* Ni5PtCo2 (I4/mmm, tetragonal): DFT (PBEsol) mixing enthalpy with respect to Pm-3m Ni3Co and Pm-3m Pt3Co -8.313 meV atom⁻¹, isotropic Poisson ratio (VRH) 0.291, polycrystalline longitudinal elastic wave velocity vl 5.843 km s⁻¹, speed of sound (shear waves, polycrystal) 3.173 km s⁻¹, ΘD (elastic) 472.4 K